First-principles data

[r2SCAN on r2SCAN+rVV10 geometries] hydroxyl-covered (0001) face of alpha-Al2O3 bearing 15.3 bridged OH groups per square nanometre, C atom (in C2H6Al; bonded to 3 H and Al; one of 2 alike) of the adsorbed product of the step O-SiMe3* + AlMe3 → O-AlMe2* + SiMe4 (earlier: SiMe3(NMe2) binds at O-H and loses NMe2 as HNMe2), at a coverage of 0.73/nm² (remark: the product may have lower forms): Bader charge of C (ground state) = -0.70 e, Bader charge of C (with the core hole, counting its charge) = -1.35 e, adsorbate's gain of Bader electrons with the core hole (which overstates the charge transfer) = 0.10
[scalar-relativistic r2SCAN] isolated neutral Mn–Y atom pair, spin treatment: unrestricted, state: lowest found: expectation value of S² (0.6 Å apart) = 0.06, expectation value of S² (0.7 Å apart) = 0.49, expectation value of S² (0.8 Å apart) = 0.00, expectation value of S² (0.9 Å apart) = 0.00, expectation value of S² (1 Å apart) = 0.00, expectation value of S² (1.1 Å apart) = 0.00
[ωB97M-V//r2SCAN+rVV10] SnF4(001) surface, reaction Sn* + 4 F* + SiI4(g) → Sn vacancy + SnF3I(g) + SiFI3(g) at a top Sn atom (originally bonded to 6 F), 1.65 nm² surface cell (remark: r2SCAN+rVV10 missed its lab check on which materials etch): overall reaction energy per atom removed = 2.96 eV
[transition-state theory on optB88-vdW//r2SCAN+rVV10 (no better than guessing on published processes)] W(110) (clean) vs. a-SiO2 (4.1 OH nm⁻²), initial uptake of tricarbonyl(trimethylenemethane)ruthenium with no inhibitor, p_precursor = 10 Pa (remark: r2SCAN+rVV10 missed its lab check on sticking probabilities; first steps on ideal surfaces, not a film's selectivity; one patch of a glass that a learned potential made; the reference surface relaxed to a lower form; the slab has a lower form; this approach missed its lab check on selectivity; uptake on W(110) may be too high): log10 of the uptake rate on W(110) over that on SiO2 (150 °C) = 4.6